Simulation summary

monoclinic hafnium(IV) oxide (P2_1/c), hydrogen–zirconium complex (H_{i}–Zr_{Hf}), charge 0, spin 1/2, about C1 symmetry, nucleus: O with 3 Hf at 2.13 to 2.21 Å and 1 Zr at 2.21 Å, 2.21 Å from the atom with the most spin; HSE06 hybrid DFT (remark: this charge is never the stable one); principal component of A(¹⁷O) with the smallest absolute value 1.86 MHz; ¹⁷O principal hyperfine coupling constant (middle by magnitude) 2.17 MHz; principal component of A(¹⁷O) with the largest absolute value -6.88 MHz; core spin-polarisation contribution to A_iso(¹⁷O) 1.19 MHz
α-aluminum(III) oxide (R-3c), zinc–fluorine complex (ZnAl–FO), charge +1, spin 1/2, about C1 symmetry, nucleus: O with 3 Al at 1.88 to 1.89 Å and 1 Zn at 2.17 Å, 2.57 Å from the atom with the most spin; HSE06 hybrid DFT; principal component of A(¹⁷O) with the smallest absolute value -1.00 MHz; ¹⁷O principal hyperfine coupling constant (middle by magnitude) -1.36 MHz; principal component of A(¹⁷O) with the largest absolute value -28.4 MHz; core spin-polarisation contribution to A_iso(¹⁷O) 7.38 MHz
m-zirconium(IV) oxide, titanium–scandium complex (TiZr–ScZr), charge 0, spin 1/2, about C1 symmetry, nucleus: O with 2 Zr at 2.18 to 2.26 Å and 1 Sc at 2.19 Å, with the most spin; HSE06 hybrid DFT (remark: a lower, rearranged state exists); principal component of A(¹⁷O) with the smallest absolute value 76.4 MHz; ¹⁷O principal hyperfine coupling constant (middle by magnitude) 77.2 MHz; principal component of A(¹⁷O) with the largest absolute value -287 MHz; core spin-polarisation contribution to A_iso(¹⁷O) 103 MHz